Computed values

Formula & System & Method & Remark & Result \\
\hline
gaseous Se(tBu)Cl & name: (tert-butyl)chloroselenium & binary-encounter-Bethe (BEB) theory on Hartree-Fock orbitals with an ωB97M-V threshold & not checked against measurements & peak value of the total electron ionisation cross-section Q$_{ion}$ 17.6 Å²; electron impact energy at maximum σ$_{ion}$ 70 eV \\
gaseous W(CO)2(N2) & name: dicarbonyl(dinitrogen)tungsten & binary-encounter-Bethe (BEB) theory on Hartree-Fock orbitals with an ωB97M-V threshold & not checked against measurements; Hartree-Fock's electronic state may differ from DFT's & peak value of the total electron ionisation cross-section Q$_{ion}$ 14.9 Å²; electron impact energy at maximum σ$_{ion}$ 78 eV \\
gaseous V(NEtMe)4 & name: tetrakis(ethylmethylamido)vanadium & binary-encounter-Bethe (BEB) theory on Hartree-Fock orbitals with an ωB97M-V threshold & not checked against measurements; Hartree-Fock's electronic state may differ from DFT's & peak value of the total electron ionisation cross-section Q$_{ion}$ 44.6 Å²; electron impact energy at maximum σ$_{ion}$ 77 eV \\
gaseous Si2H3 & name: disilenyl radical & binary-encounter-Bethe (BEB) theory on Hartree-Fock orbitals with an ωB97M-V threshold & - & peak value of the total electron ionisation cross-section Q$_{ion}$ 9.03 Å² \\
gaseous SiH3I & name: iodosilane & binary-encounter-Bethe (BEB) theory on Hartree-Fock orbitals with an ωB97M-V threshold & not checked against measurements & peak value of the total electron ionisation cross-section Q$_{ion}$ 9.89 Å²; electron impact energy at maximum σ$_{ion}$ 56 eV \\
gaseous YMe3 & name: trimethylyttrium & binary-encounter-Bethe (BEB) theory on Hartree-Fock orbitals with an ωB97M-V threshold & not checked against measurements; Hartree-Fock's electronic state may differ from DFT's & peak value of the total electron ionisation cross-section Q$_{ion}$ 15.2 Å²; electron impact energy at maximum σ$_{ion}$ 66 eV \\
gaseous TaOBr & name: bromooxotantalum & binary-encounter-Bethe (BEB) theory on Hartree-Fock orbitals with an ωB97M-V threshold & not checked against measurements; Hartree-Fock's electronic state may differ from DFT's; a ground state's spin is unsure & peak value of the total electron ionisation cross-section Q$_{ion}$ 9.79 Å²; electron impact energy at maximum σ$_{ion}$ 69 eV \\
gaseous BF2Br & name: bromodifluoroborane & binary-encounter-Bethe (BEB) theory on Hartree-Fock orbitals with an ωB97M-V threshold & not checked against measurements & peak value of the total electron ionisation cross-section Q$_{ion}$ 6.66 Å²; electron impact energy at maximum σ$_{ion}$ 87 eV \\
gaseous BiCl3 & name: bismuth trichloride & binary-encounter-Bethe (BEB) theory on Hartree-Fock orbitals with an ωB97M-V threshold & not checked against measurements & peak value of the total electron ionisation cross-section Q$_{ion}$ 13.3 Å²; electron impact energy at maximum σ$_{ion}$ 66 eV \\
gaseous AlCl2(OPh) & name: dichloro(phenoxo)aluminium & binary-encounter-Bethe (BEB) theory on Hartree-Fock orbitals with an ωB97M-V threshold & not checked against measurements & peak value of the total electron ionisation cross-section Q$_{ion}$ 21.5 Å²; electron impact energy at maximum σ$_{ion}$ 75 eV \\
gaseous SiEt(OMe) & name: ethyl(methoxo)silicon & binary-encounter-Bethe (BEB) theory on Hartree-Fock orbitals with an ωB97M-V threshold & not checked against measurements & peak value of the total electron ionisation cross-section Q$_{ion}$ 13.3 Å²; electron impact energy at maximum σ$_{ion}$ 72 eV \\